Computed values

rhombohedral Bi₄Te₃Se₃ (space group #160) / r2SCAN+rVV10 / ΔH_f -0.37 eV/atom
Ba2Fe2Ti4O13 (space group C2/m) / r2SCAN+U / ΔH_f -2.98 eV/atom
cubic Ti₄P₃ (space group #220) / DFT-r2SCAN / ΔH_f -1.25 eV/atom
CdAlBiTe (space group R3m) / r2SCAN+rVV10 / ΔH_f -0.25 eV/atom
rhombohedral Sr₃YbRhO₆ (space group #167) / DFT-r2SCAN / ΔH_f -2.74 eV/atom
orthorhombic BaLaCuSe₂S (space group #63) / r2SCAN+rVV10 / ΔH_f -1.92 eV/atom
η-carbide Ti₃NiAl₂C / DFT-r2SCAN / ΔH_f -0.75 eV/atom
tetragonal Cu₂CdSiS₄ (space group #121) / DFT-r2SCAN / ΔH_f -0.64 eV/atom
rhombohedral NaCeSe₂ (space group #166) / r2SCAN+rVV10 / ΔH_f -1.95 eV/atom
orthorhombic LuSBr (space group #59) / r2SCAN+rVV10 / ΔH_f -2.23 eV/atom
tetragonal Na₂Li(NH₂)₃ (space group #84) / DFT-r2SCAN / ΔH_f -0.47 eV/atom
tetragonal SrRu₂P₂ (space group #139) / DFT-r2SCAN / ΔH_f -1.04 eV/atom
orthorhombic YSc₂N₃ (space group #71) / DFT-r2SCAN / ΔH_f -2.04 eV/atom
orthorhombic NbNiAs (space group #62) / DFT-r2SCAN / ΔH_f -0.59 eV/atom
orthorhombic zinc selenite (ZnSeO₃) (space group #61) / DFT-r2SCAN / ΔH_f -1.19 eV/atom [measured: ZnSeO3 (α): formation enthalpy = -636.8 kJ/mol, or -1.32 eV/atom (single crystal, 298.15 K, solution calorimetry)]
ThP (space group Fm-3m) / DFT-r2SCAN / ΔH_f -1.74 eV/atom [measured: formation enthalpy = -83.2 kcal/mol (single crystal, 298 K)]
Bi2Te3 (space group R3m) / r2SCAN+rVV10 / ΔH_f -0.26 eV/atom [measured: Bi2Te3 (R-3m): formation enthalpy = -77.4 kJ/mol (298 K)]
triclinic Bi₂FeTiO₆ (space group #1) / r2SCAN+U / ΔH_f -1.97 eV/atom
monoclinic Ba₂Mg₂P₃ (space group #12) / r2SCAN+rVV10 / ΔH_f -1.15 eV/atom
tetragonal ThPt₂B₂C (space group #139) / DFT-r2SCAN / ΔH_f -0.71 eV/atom
CsNiF3 (space group R-3m) / r2SCAN+U / ΔH_f -2.63 eV/atom
tetragonal AgCuHgGeSe₄ (space group #82) / r2SCAN+rVV10 / ΔH_f -0.25 eV/atom
Ruddlesden–Popper Nd₂Ti₂O₅S₂ / DFT-r2SCAN / ΔH_f -3.16 eV/atom
trigonal TlSc(SO₄)₂ (space group #164) / DFT-r2SCAN / ΔH_f -2.00 eV/atom
cubic Zn₄B₆O₁₂Te (space group #217) / DFT-r2SCAN / ΔH_f -2.20 eV/atom
Ba2Al2O5 (space group Imma) / DFT-r2SCAN / ΔH_f -3.08 eV/atom
trigonal W₃Te₂Se₂S₂ (space group #156) / r2SCAN+rVV10 / ΔH_f -0.47 eV/atom
orthorhombic EuMgH₄ (space group #36) / DFT-r2SCAN / ΔH_f -0.49 eV/atom
Ba2Mn2O5 (space group Pbam) / r2SCAN+U / ΔH_f -2.54 eV/atom
trigonal BiMnSbO₆ (space group #163) / r2SCAN+U / ΔH_f -1.70 eV/atom
rock-salt gadolinium monophosphide / DFT-r2SCAN / ΔH_f -1.79 eV/atom
NiV2O6 (space group C2/m) / r2SCAN+U / ΔH_f -2.10 eV/atom